At the HSE06 on r2SCAN geometries level, a-SiOC with 9% C and no H, with a single Ru interstitial (charge +1, Fermi level at mid-gap, mean over cells' lowest sites) (remark: not checked against measurements; the glass is a bond-switching model) shows a solution energy (against a free Ru atom) of -1.52 eV.
According to r2SCAN on r2SCAN+rVV10 geometries, a surface O atom (bonded to H and Ge, and to Mo of the adsorbate; level with the adsorbate-free surface's top heavy atom) beside the adsorbed product of the step O-H* + MoO2Cl2 → O-MoO2Cl* + HCl on Ge(100)-(2×1) with one OH and one H coadsorbed on each dimer in a non-alternating arrangement along the row (coverage 0.78 per nm²) (remark: the product may have lower forms) has a Bader charge of O (ground state) of -1.25 e and a Bader charge of O (with the core hole, counting its charge) of -0.88 e.
At the r2SCAN level, zirconium at the magnesium position in rutile magnesium fluoride (P42/mnm, tetragonal) (remark: the spin is unsure) shows a unpaired electrons (charge +2) of 0.0, a unpaired electrons (charge +1) of 1, a unpaired electrons (charge 0) of 2, a local moment on the Zr atom (charge +1, in its PAW sphere) of 0.75 μB and a local moment on the Zr atom (charge 0, in its PAW sphere) of 1.38 μB.
At the rev-vdW-DF2 level, the bond scission of adsorbed CH3CH that gives CH2CH* and H* on rhodium (211) (remark: this method missed its lab check) shows an activation barrier from the adsorbed reactant of 0.34 eV.
At the CCSD(T)//ωB97X-D3(BJ) level, the gas-phase dissociative ionization e⁻ + GaMe2(OSiH3) → GaMe(OSiH3)⁺ + CH3 + 2 e⁻ (remark: not checked against measurements) shows a thermochemical threshold energy at 0 K of 9.88 eV.
According to rev-vdW-DF2, the dissociation of adsorbed CH2CHCHC into adsorbed CHCHCHC and adsorbed H on the Si-terminated (021) surface of C49-TiSi2 (indexed with a < c < b) has a C-H distance in the transition state (breaking bond) of 1.50 Å, a magnitude of the transition state's imaginary frequency (rigid slab) of 1059 cm-1, a net Bader charge on the adsorbate in the transition state of -2.61 e and a zero-point correction to the forward barrier of -0.15 eV.
At the ωB97X-D3(BJ) level, gaseous ZrF(NMe2) (name: (dimethylamido)fluorozirconium) (remark: a ground state's spin is unsure) shows a zero-point energy of 2.271 eV.
At the rev-vdW-DF2//r2SCAN+rVV10 level, adsorbed SiCl4 on a bare monoclinic ZrO2 (001) surface (coverage 0.93 per nm², reacted: split into SiCl3 (on O and Zr) and Cl (on Zr), 1 Si-Cl bond opened) (remark: not checked against measurements; the surface is metastable, as it has a lower form; other products may be lower) shows a reactive adsorption energy from the gas (negative if exothermic) of -2.94 eV.
According to RPBE ΔSCF on r2SCAN+rVV10 geometries, a C atom (bonded to 3 H and Al, and to Ni of the surface) of intact adsorbed AlMe2Cl on clean NiSi(010) surface (indexed in Pnma with b as the shortest axis) (coverage 0.89 per nm²) (remark: its lab check passed, but had no case like this; the thin slab distorts; the surface is metastable, as it has a lower form; at best metastable, as a reacted form is lower) has a core-level C 1s binding energy (from the Fermi level, calibrated to one measured line) of 283.64 eV.
At the r2SCAN+rVV10//rev-vdW-DF2 level, the bond scission of adsorbed CH2C(O)CHC(CH2)O that gives CH2C(O)CHC(CH)O* and H* on ruthenium (10-11) (remark: the same calculation in rev-vdW-DF2 missed its lab check) shows an activation barrier from the adsorbed reactant of 0.87 eV.
According to r2SCAN molecular dynamics, the O knock-on in hafnia (monoclinic baddeleyite structure, axes a < b < c, β = 99°, bonded to 3 Hf, 192-atom cell at 0 K, kicked along [-1 -0.35 0.36], 68° from pointing at a bonded neighbour, on a line that passes 0.8 Å from the Hf atom 3.5 Å ahead, one trajectory after a recoil of 35.7 eV) has a potential energy over the perfect crystal's (at 2.71 fs) of 1.42 eV, a potential energy over the perfect crystal's (at 3.8 fs) of 2.50 eV, a potential energy over the perfect crystal's (at 5.46 fs) of 4.28 eV, a potential energy over the perfect crystal's (at 8.33 fs) of 7.66 eV, a potential energy over the perfect crystal's (at 12.68 fs) of 19.66 eV and a potential energy over the perfect crystal's (at 18.58 fs) of 15.40 eV.
According to r2SCAN+rVV10//rev-vdW-DF2, adsorbed Ir(C2H4) on Ir(111) with preadsorbed I at 3.9 atoms/nm² (1.03 nm² cell) (remark: the same calculation in rev-vdW-DF2 missed its lab check on clean surfaces) has a formation energy (against Ir(s), CH4(g) and H2(g)) of 2.31 eV and a change in adsorption energy from the clean surface (positive if weaker) of 0.11 eV.